Computed values

| Crystal | Space group | System | Theory | 50% thermal conductivity accumulation frequency [cm^-1] | 90% thermal conductivity accumulation frequency [cm^-1] |
|---|---|---|---|---|---|
| Ba₃Cu₂O₅ (barium copper oxide) | Immm | at 300 K | r²SCAN | 52 | 177 |